Calculated properties

rhombohedral Mg₂Pb₃S₅ (R-3m)
functional: HSE06
volume: 23 Å³ per atom

monoclinic Na₃La₂AcTe₆ (C2/m)
functional: PBEsol
formation energy: -1.4 eV per atom

tetragonal ZnLaRu₂Ge₂ (P4mm), cell parameters taken from MgLaRu₂Ge₂
functional: PBEsol
resistivity times mean free path, ρλ (along c): 30.74 10⁻¹⁶ Ω m²

orthorhombic CoAsTe (Pmn2₁)
functional: PBEsol
bulk modulus: 125 GPa

Ta2NbN3 (Ima2)
functional: PET-OMat-S (machine-learned potential)
formation energy: -1.1 eV per atom

triclinic Ba₂Sn₃PbO₆ (P1)
functional: PBEsol
static dielectric constant: 15

tetragonal TaNi₆Sn (P4/mmm)
functional: BEEF-vdW
volume: 13 Å³ per atom

L12 TaIr3 (Pm-3m)
functional: WC
density of states within about 0.2 eV of the Fermi level: 0.372 states/eV per atom
mean Fermi velocity: 6.069 10⁵ m/s

triclinic InAu₂Sb (P1)
functional: HISS+SOC
density of states within about 0.4 eV of the Fermi level: 0.326 states/eV per atom

tetragonal Ru₈Ga (I4/mmm)
functional: SevenNet-l3i5 (machine-learned potential)
remark: without LO-TO splitting
highest zone-center phonon frequency: 222 cm⁻¹

Hf2CS (R3m)
functional: PBEsol
remark: doubtful
resistivity from phonons at 300 K (in the basal plane): 26.98 μΩ cm
resistivity from phonons at 300 K (along c): 52.35 μΩ cm
electron-phonon coupling constant λ: 0.102
electrons' mean free path at 300 K: 25.87 nm

AsP3 (R3)
functional: r2SCAN
lattice constant a: 7.915 Å
lattice constant c: 4.550 Å
density: 3.387 g/cm³
mean distance to the nearest neighbour: 2.260 Å

orthorhombic LaAgPt₂Al₂ (Cccm)
functional: PET-OMat-S (machine-learned potential)
formation energy: -0.8 eV per atom

hexagonal MnAl₅ (P-62m), +1.5% biaxial strain in (0001), no Poisson relaxation
functional: PBEsol
energy relative to the unstrained cell: 5.911 meV/atom
mean in-plane stress, positive in tension: 4.270 GPa

rhombohedral Pb₃Mg₂S₃Se₂ (R3m)
functional: PBEsol
elastic Debye temperature: 254.5 K

hexagonal LaGdCo₆B₄ (P6/mmm)
functional: LDA+U
density of states within about 0.4 eV of the Fermi level: 0.588 states/eV per atom
spin polarisation near the Fermi level: 2.68 %
largest spin moment on one atom: 6.904 μB
energy of mixing from GdCo3B2 and LaCo3B2 in the P6/mmm structure: 7.026 meV/atom

tetragonal ordered Hf₀.₂₅Zr₀.₅Ti₀.₂₅O₂ (I-42m), ε_biax = -1% in the (001) plane
functional: GW (G₀W₀@r2SCAN)
computed smallest direct gap: 5.756 eV

Ta2WMoC4 (P3m1)
functional: HSE06
computed band gap: 0.0 eV

tetragonal Ta₂V₅ (I4/mmm)
functional: HSE06
formation energy: 0.0 eV per atom

cubic YLi₄Ag (F-43m)
functional: r2SCAN
formation energy: 0.0 eV per atom

orthorhombic Ca₃GeS₄ (Pmm2)
functional: PET-OMat-S (machine-learned potential)
bulk modulus: 53 GPa

tetragonal GdIr₂Si₂ (I4/mmm), ε_biax = -2% in the (001) plane
functional: HSEsol
density of states within about 0.4 eV of the Fermi level: 0.247 states/eV per atom
largest spin moment on one atom: 7.148 μB
energy relative to the unstrained cell: 18.61 meV/atom
mean in-plane stress, positive in tension: -9.464 GPa

tetragonal KSr₂AsO (P4/mmm)
functional: r2SCAN
remark: doubtful: two programs disagree under PBEsol; without LO-TO splitting
highest zone-center phonon frequency: 406 cm⁻¹

rhombohedral LaIrH₆ (R-3m), ε_biax = +1.2% in the (11-20) plane
functional: r2SCAN+D3(BJ)
energy relative to the unstrained cell: 1.288 meV/atom
mean in-plane stress, positive in tension: 1.847 GPa